First-principles data

compound, symmetry, case, functional, remark, result, lab value
monoclinic Hf2GeSiO8, C2/m, -, DFT-LDA, -, hole eff. mass (directional harmonic avg.) 1.659 m_e, -
Ba2BiTaO6, Pmm2, -, GGA-PBEsol, doubtful, hole eff. mass (directional harmonic avg.) 0.945 m_e, -
rhombohedral YScBi2O6, R3, -, mBJ, -, hole eff. mass (directional harmonic avg.) 0.840 m_e, -
HfNiGe, F-43m, -, r²SCAN, -, hole eff. mass (directional harmonic avg.) 0.481 m_e; G_H 93.21 GPa; Young's modulus (Voigt–Reuss–Hill average) 234.0 GPa; elastic modulus C11 277.5 GPa; elastic modulus C12 99.95 GPa, -
orthorhombic Ga2B2N3As, Pmm2, -, rVV10, -, hole eff. mass (directional harmonic avg.) 1.512 m_e, -
hexagonal Li5AgTe3, P-62m, -, GGA-PBE, doubtful: the gap is so narrow that the bands may be inverted, hole eff. mass (directional harmonic avg.) 0.554 m_e, -
In2Ge2O7, Fd-3m, -2% biaxial strain in the (001) plane, r²SCAN, doubtful, hole eff. mass (directional harmonic avg.) 1.709 m_e, -
tetragonal LaBiAl2O6, I-42m, -, AM05, doubtful, hole eff. mass (directional harmonic avg.) 1.465 m_e, -
WMoSe4, -, sheet, GGA-PBEsol, -, hole eff. mass (directional harmonic avg.) 0.534 m_e, -
monoclinic GeSi2O6, C2, -, rev-vdW-DF2, doubtful, hole eff. mass (directional harmonic avg.) 3.377 m_e, -
Ba2TiPbO6, Amm2, -, GGA-PBE, doubtful, hole eff. mass (directional harmonic avg.) 1.248 m_e, -
tetragonal CaCdHg6S8, P-42m, -, GGA-PBE, doubtful: the gap is so narrow that the bands may be inverted, hole eff. mass (directional harmonic avg.) 0.129 m_e, -
trigonal MgCdTe2, P3m1, (0001) plane strained biaxially by +1.5%, WC, -, hole eff. mass (directional harmonic avg.) 0.262 m_e, -
ScAgHf2O6, I-42m, -, GGA-PBEsol, doubtful, hole eff. mass (directional harmonic avg.) 1.536 m_e, -
monoclinic ScCu2InO4, C2/m, -, PBEsol+U, doubtful, hole eff. mass (directional harmonic avg.) 2.916 m_e, -
γ-TaNO, -, -, rev-vdW-DF2, -, hole eff. mass (directional harmonic avg.) 1.134 m_e, -
tetragonal H2O, P42nm, -, rSCAN, -, hole eff. mass (directional harmonic avg.) 2.295 m_e, -
tetragonal NaReO4, I41/amd, -, DFT-LDA, -, hole eff. mass (directional harmonic avg.) 2.781 m_e, -
cubic Al2AsSb, F-43m, -, r2SCAN+D3(BJ), -, hole eff. mass (directional harmonic avg.) 0.223 m_e, -
B2 CsI, -, pressure: 2 GPa, r²SCAN, -, hole eff. mass (directional harmonic avg.) 0.829 m_e; melting temperature T_m 1557 K, "CsI (Pm-3m): melting point 894 K (single crystal, undoped)"
monoclinic ZrS2, P21/c, +1.5% uniaxial deformation along [001], GFN1-xTB (tight binding), -, hole eff. mass (directional harmonic avg.) 0.729 m_e; strain energy 0.710 meV per atom; uniaxial stress (tension positive) 0.761 GPa, -
CsNaH2O2, Pm, -, PBE+D3, doubtful, hole eff. mass (directional harmonic avg.) 1.855 m_e, -
tetragonal Pb3ZrTi2O9, P4mm, -1% uniaxial deformation along [001], DFT-LDA, -, hole eff. mass (directional harmonic avg.) 0.483 m_e, -
Ga3AlP4, Amm2, at 4.5 GPa, PBE+D3, -, hole eff. mass (directional harmonic avg.) 0.248 m_e, -
AgCrO2, C2/m, on the lattice of NaCrO2, RPBE, -, hole eff. mass (directional harmonic avg.) 1.976 m_e; largest single-site spin moment (m_max) 2.622 μB, -
tetragonal CsRbClI, P4mm, (001) plane strained biaxially by -1.2%, DFT-LDA, doubtful, hole eff. mass (directional harmonic avg.) 1.130 m_e, -
alpha-quartz SiO2, P3221, +0.75% biaxial strain in the (11-20) plane, PBE+D3(BJ), doubtful, hole eff. mass (directional harmonic avg.) 3.162 m_e, -
soda niter (NaNO3), -, under +1.5% shear between [0001] and [11-20], GGA-PBEsol, doubtful, hole eff. mass (directional harmonic avg.) 6.805 m_e, -
trigonal La2O2Se, P-3m1, "uniaxially strained by +2% along [0001], zero transverse strain", optB88-vdW, -, hole eff. mass (directional harmonic avg.) 0.859 m_e, -
InGaAlN3, Cm, -, GGA-PBE, -, hole eff. mass (directional harmonic avg.) 0.458 m_e, -
BaFe2TiO6, R3, -1% uniaxial strain along [0001], GGA-PBEsol, -, hole eff. mass (directional harmonic avg.) 1.693 m_e; largest single-site spin moment (m_max) 3.605 μB; strain energy 0.734 meV per atom; uniaxial stress (tension positive) -1.842 GPa, -
tetragonal SrCaSn2O6, P4/mmm, -, DFT-LDA, doubtful, hole eff. mass (directional harmonic avg.) 0.978 m_e, -